First-principles data

According to r2SCAN with half a core hole, an O atom (of a hydroxyl; neighbours Ga at 1.92 Å (which has 4 O), Zn at 1.96 Å (4 O), Zn at 2.39 Å (5 O); H at 0.974 Å; 0.97 Å from the defect) at interstitial H (charge +1; as a hydroxyl; nearest metals Zn at 2.3 Å, Ga at 2.4 Å, Zn at 2.8 Å, Zn at 2.9 Å and Zn at 3.1 Å) in a-InGaZnO₄ at a low density of 5.53 g/cm³ (1 eV broadening, energies calibrated against the measured ZnO peak) (remark: such values missed their lab check; a learned potential made the glass) has an E_onset (O K-edge, σ = 0.25 Mb) of 534.52 eV, a spectral centroid Ec of the oxygen K-edge absorption in the range 528 to 548 eV of 540.35 eV, an energy of the 1st of 2 peaks in the oxygen K-edge X-ray absorption spectrum of 536.8 eV and an energy position of oxygen K-edge XANES peak 2 of 2 of 540.1 eV.